DFT results

Task: estimate the r2SCAN+SOC result for a titanium dopant on a zirconium site in ordered Hf₀.₂₅Zr₀.₇₅C (Pm3̄m) (1 in 12).
Answer: DOS within ~0.4 eV of E_F 0.131 states/eV per atom

Q: What does PBE give for Zr8CN7 (C2/m)?
A: The DOS within ~0.4 eV of E_F is 0.306 states/eV per atom.

Task: estimate the PBEsol result for Au substituting for Pt in fluorite-type PtGa2 (Fm-3m) (1 in 8) (remark: doubtful).
Answer: DOS within ~0.4 eV of E_F 0.427 states/eV per atom

Task: estimate the r2SCAN result for Ni₂CoFe₂ (Imm2).
Answer: DOS within ~0.4 eV of E_F 0.702 states/eV per atom, spin polarization near E_F -62.14 % and largest single-site spin moment (m_max) 2.951 μ_B

Task: estimate the r2SCAN result for an oxygen dopant on a nitrogen site (site 2 of 5) in W₄Ta₂CN₅ (Cm) (20% O).
Answer: DOS within ~0.4 eV of E_F 0.302 states/eV per atom

Task: estimate the PBEsol result for N substituting for C in rock-salt HfC (Fm-3m) (1 in 16).
Answer: DOS within ~0.4 eV of E_F 0.145 states/eV per atom

Q: What does PBEsol give for a neutral nitrogen-site vacancy (site 3 of 3) in TiZrHfN₃ (Imm2) (30-atom cell)?
A: The DOS within ~0.4 eV of E_F is 0.402 states/eV per atom.

Q: What does rev-vdW-DF2 give for an aluminum dopant on a tin site (site 3 of 4) in ordered Ge₀.₂Sn₀.₈ (C2/m) (1 in 24)?
A: The DOS within ~0.4 eV of E_F is 0.140 states/eV per atom.